Calculated properties

At the r²SCAN level, HfBeGa2 (P4/mmm) shows a volume of 14.9 A^3/atom.